With PBEsol, we obtain for BaIn2 (Imma) (-1.5% biaxial strain in the (001) plane) (remark: without LO-TO splitting) an ω$_{max}$(Γ) of 146 cm⁻¹.